DFT results

1. Al3Ga2InP6 (space group P31m): TPSS (remark: doubtful: it includes the strain energy of another functional's geometry) mixing enthalpy with respect to P3m1 InAlP2 and P3m1 GaAlP2 -5.590 meV atom⁻¹
2. In2GaAl3P6 (space group P31m): TPSS (remark: doubtful: it includes the strain energy of another functional's geometry) mixing enthalpy with respect to P3m1 InAlP2 and P3m1 GaAlP2 -4.847 meV atom⁻¹